Calculated properties

[r2SCAN+rVV10] bare amorphous HfO2 surface, reaction [C6H6N]* + Ru(tmm)(CO)3 → [C6H6N]Ru(tmm)(CO)2* + CO (Ru(tmm)(CO)3 = tricarbonyl(trimethylenemethane)ruthenium) at a full inhibitor layer of aniline (bound by aniline → C6H6N* + H*; 1.7 per nm²), 1.19 nm² cell (remark: not checked against measurements; one patch of a glass that a learned potential made): ΔE_rxn (separated reactants → adsorbed products) = 1.07 eV, overall reaction energy, separated reactants to separated products = 1.02 eV